We ran MS-PBEl on L12 VRh3 (biaxially strained by +0.8% in the (001) plane) and found that its mean Fermi velocity is 5.089 10⁵ m/s, its energy relative to the unstrained cell is 3.505 meV/atom and its mean in-plane stress, positive in tension is 3.765 GPa.
When HfCo2Sn (Fm-3m, #225) (lattice parameters set to TiCo2Sn values) is calculated with PBEsol, the mean Fermi velocity is 2.389 10⁵ m/s, the spin polarisation near the Fermi level is -22.03 % and the largest spin moment on one atom is 0.921 μB.
When HfPo (F-43m, #216) is calculated with WC (remark: doubtful), the mean Fermi velocity is 2.467 10⁵ m/s.
When RuIr (P-3m1, #164) is calculated with r2SCAN, the mean Fermi velocity is 5.378 10⁵ m/s.
We ran r2SCAN on Si (Pm-3m) (remark: doubtful) and found that its mean Fermi velocity is 13.52 10⁵ m/s.
We ran PBEsol on D022 NbPd3 (I4/mmm, #139) (biaxially strained by -2.4% in the (001) plane) and found that its mean Fermi velocity is 4.621 10⁵ m/s, its energy relative to the unstrained cell is 19.18 meV/atom and its mean in-plane stress, positive in tension is -8.806 GPa.
When anti-CdI2-type Ta2C is calculated with SCAN (remark: doubtful), the mean Fermi velocity is 4.441 10⁵ m/s.
When TiN (P6_3/mmc, #194) (P = 1.5 GPa) is calculated with SCAN (remark: doubtful), the mean Fermi velocity is 3.709 10⁵ m/s.
When L12 VPd3 (biaxially strained by +1% in the (001) plane) is calculated with AM05 (remark: doubtful), the mean Fermi velocity is 2.087 10⁵ m/s.
We ran r2SCAN on WPt3 (R-3m) (remark: doubtful) and found that its mean Fermi velocity is 5.549 10⁵ m/s.
We ran HISS on Cu3Ag (I4/mmm, #139) (lattice parameters set to Cu3In values) (remark: doubtful) and found that its mean Fermi velocity is 13.74 10⁵ m/s.
When CuInSTe (R3m, #160) is calculated with TASK (remark: doubtful), the mean Fermi velocity is 3.334 10⁵ m/s.
When RbPrSe2 (R-3m) (at 2 GPa) is calculated with LDA (VWN), the mean Fermi velocity is 0.274 10⁵ m/s, the spin polarisation near the Fermi level is 100 % and the largest spin moment on one atom is 2.028 μB.
When GaSnBi2 (Fm-3m, #225) is calculated with HSE06 (remark: doubtful), the mean Fermi velocity is 10.99 10⁵ m/s.
We ran HSE06 on Sr2PtZn (R3m, #160) (remark: doubtful) and found that its mean Fermi velocity is 5.543 10⁵ m/s.
We ran TM on Au2InSn (P4/mmm, #123) (remark: doubtful) and found that its mean Fermi velocity is 9.262 10⁵ m/s.
We ran SOGGA on TiSe2 (R-3m, #166) (biaxially strained by +1.6% in the (0001) plane) and found that its mean Fermi velocity is 3.501 10⁵ m/s.
We ran r2SCAN on L12 VPt3 (biaxially strained by +3% in the (001) plane) (remark: doubtful) and found that its mean Fermi velocity is 2.843 10⁵ m/s.
When MoAu3 (R-3m) is calculated with PBEsol, the mean Fermi velocity is 5.240 10⁵ m/s, the shear modulus (Hill average) is 30.52 GPa, the Young's modulus (Hill average) is 87.11 GPa, the elastic constant C11 is 250.0 GPa, the elastic constant C12 is 210.1 GPa and the elastic constant C13 is 147.0 GPa.
When YAs (Pm-3m) (on the lattice of YSb) is calculated with HSE06 (remark: doubtful), the mean Fermi velocity is 4.851 10⁵ m/s.
When RuPtCuAl (F-43m, #216) is calculated with WC (remark: doubtful: the smearing may have much effect on the result), the mean Fermi velocity is 2.410 10⁵ m/s and the largest spin moment on one atom is 0.000 μB.
When CV2 (P-3m1, #164) (biaxially strained by +1% in the (11-20) plane) is calculated with v2-sregTM, the mean Fermi velocity is 2.223 10⁵ m/s.
When IrCo3 (P-6m2, #187) is calculated with PBEsol (remark: not the ground state), the mean Fermi velocity is 2.638 10⁵ m/s, the spin polarisation near the Fermi level is -3.47 % and the largest spin moment on one atom is 1.656 μB.
We ran r²SCAN-L on PtCu3 (Pm-3m) (+3% uniaxial strain along [110], other dimensions held) (remark: doubtful) and found that its mean Fermi velocity is 5.715 10⁵ m/s.